Compound; Method; Remark; Thermochemical reaction threshold ΔE(0 K) [eV]
electron-impact fragmentation of ScCl3(CO) gas into the anion ScCl3⁻ and the cation CO⁺; B2GP-PLYP-D3(BJ)//ωB97X-D3(BJ); not checked against measurements; 12.97